Sr$_{0.5}$Pb$_{0.5}$SnO$_{3}$/SrZrO$_{3}$ interface grown on SrZrO$_{3}$(001)
functional: a dielectric-dependent hybrid + spin-orbit coupling
remark: this method failed a lab check: barrier for electrons
electron barrier from the first layer into the second: 1.879 eV

a-Ta$_{0.9}$Nb$_{0.1}$O$_{2.5}$/Si heterojunction
functional: r2SCAN with hybrid band edges
remark: a learned potential made the glass; this method failed its lab check
electron barrier: 0.449 eV
hole barrier: 3.884 eV

Au(111) on Bi2O3(010) (bismite structure)
functional: r2SCAN+rVV10
remark: this method failed a lab check: a work of adhesion's change between two substrates
work of separation: 0.59 J/m²
work of adhesion (at most twice the metal's surface energy): 0.59 J/m²
contact angle: 121 degrees

TiSi$_{2}$(010) [Fddd]/cubic LiCl(100) Schottky contact
functional: r2SCAN+rVV10 with HSE06 band edges
remark: this method failed a lab check: a barrier's change between two metals on one substrate
electron barrier: 3.45 eV
hole barrier: 4.45 eV